First-principles data

amorphous In-Ga mixed oxide with a molar In-to-Ga ratio of 1:2, O atom (bonded to 3 In and 1 Ga; 2.60 Å from the defect) at an O vacancy holding one H (charge -1; as H on metal; the missing O was bonded to 1 In and 2 Ga; nearest metals Ga at 1.8 Å, In at 2.1 Å, Ga at 2.4 Å, In at 3.0 Å and Ga at 3.6 Å) | HSE06 on r²SCAN geometries (remark: such values missed their lab check; a learned potential made the glass; it may ionize in a larger cell; metals trap two of the electrons, and in HSE06 such forms are almost never as stable as charge +1) | electric quadrupole coupling constant C_Q of the O-17 nucleus: 2.96 MHz